We ran DFT-PBEsol on Cr1 K3 Mo2 O6 (C2/m, no. 12) (remark: not the ground state) and found that its D_calc is 5.315 g/cm³, its average nearest-neighbor distance is 2.157 Å, its lattice parameter a is 5.185 Å, its lattice parameter b is 8.967 Å, its lattice constant c is 6.383 Å and its ∠(a, c) of the conventional cell is 105.7 °.